First-principles data

compound & space group & case & theory & work function [eV] \\
\hline
Pd$_{3}$Co (110) surface & P4/mmm & 5.7 Å slab & PBEsol & 5.02 \\
Ga5Ge & Cmmm & (010) surface, 17.9 Å film & SG4 & 4.20 \\